* gas-phase dissociative electron attachment e⁻ + Ti(OMe)4 → Ti(OMe)3⁻ + OCH3: PBE0-D3(BJ)//ωB97X-D3(BJ) (remark: not checked against measurements) thermochemical threshold at 0 K 3.90 eV
* non-crystalline SiO2 with 4.1 surface OH groups per square nanometer, reaction Mo(CO)6 → Mo(CO)5* + CO at a full inhibitor layer of butanoic acid (bound by nPrCOOH + OH* → C4H7O2* + H2O; 3.4 per nm²), less one molecule per cell,, simulation cell cross-section 1.45 nm²: ωB97M-V//r2SCAN+rVV10 (remark: not checked against measurements; one patch of a glass that a learned potential made; the slab has a lower form) energy of the transition state with respect to the separated reactants 0.58 eV, activation energy from the adsorbed state 1.31 eV, increase in TS energy caused by the inhibitor, relative to the uninhibited surface, each at its best site 0.36 eV, adsorbed-product state energy with respect to the isolated reactants -0.09 eV, overall reaction energy, separated reactants to separated products 0.05 eV